Calculated properties

With r²SCAN, we obtain for S substituting for N (next to 3 Hf and 3 Zr) in HfZr2CN2 [P3m1] (12.5% S) a N(E) within ~0.4 eV of E_F of 0.257 states/eV per atom.